Calculated properties

Formula & System & Theory & Remark & Result \\
\hline
hydroxylated (-111) surface of monoclinic HfO2 with 2.3 terminal and 2.3 bridging OH groups per nm² & surface Hf atom (bonded to 6 O, and to O of the adsorbate; 1.5 Å below the adsorbate-free surface's top heavy atom) beside intact adsorbed Hf(MeCp)2Me(OMe), coverage 0.76 per nm² & HSE06 ΔSCF on r2SCAN+rVV10 geometries & its lab check passed, but had no case like this; less sure for a transition metal in a compound & Hf 4f7/2 relative binding energy (substrate line set to zero) 0.11 eV \\
SiO2(101) (α-cristobalite, single SiOH: 4.9 nm⁻²) & Hf atom (bonded to 4 F, and to 2 O of the surface) of intact adsorbed HfF4, coverage 0.61 per nm² & PBEsol ΔSCF on r2SCAN+rVV10 geometries & not checked against measurements; less sure for a transition metal in a compound & ΔBE(Hf 4f7/2) vs. gas-phase HfF4 (reference Hf bonded to 4 F) -1.63 eV \\